Simulation summary

| Formula | Symmetry | Case | Functional | Remark | Result |
|---|---|---|---|---|---|
| PdPtSe2S2 | P-1 | - | GGA-PBE | doubtful: it includes the strain energy of another functional's geometry | formation energy -0.26 eV per atom |
| NbW2 | Fmmm, No. 69 | (010) surface plane, 11.4 Å slab | PBE+SOC | - | workfunction 4.67 eV |
| PbMgSeTe | R3m | Au substituting for Mg, 14.3% Au | r2SCAN meta-GGA | - | lattice parameter along the a axis 4.247 Å; unit-cell edge length c 21.17 Å; mean distance between the dopant and its 6 nearest neighbours 2.928 Å; ΔV_atom/V_atom -0.550 % |
| In5GaPAs5 | Cm, No. 8 | - | GGA-PBE | - | cell volume per atom 28.1 Å^3/atom |
| NbW2S5Se | Cm, No. 8 | - | PBE+D3(BJ) | - | formation energy -0.96 eV per atom |
| Fe3Co2Pt | P2/m, No. 10 | (100) surface plane, 19.0 Å slab | GGA-PBE | - | workfunction 4.86 eV |
| V3Cr3Si2 | R32 | - | r2SCAN meta-GGA | - | density 6.345 g/cc; ⟨dNN⟩ 2.352 Å; lattice parameter along the a axis 6.461 Å; unit-cell edge length c 7.925 Å; mean interatomic distance between vanadium and its 14 nearest neighbouring atoms 2.657 Å; mean interatomic distance between chromium and its 14 nearest neighbouring atoms 2.656 Å |
| Ge7C | P3m1, No. 156 | neutral vacancy on the germanium sublattice (VGe) (site 7 of 7), 32-atom supercell | GGA-PBEsol | doubtful | density of states within about 0.4 eV of the Fermi energy 0.224 states/eV per atom |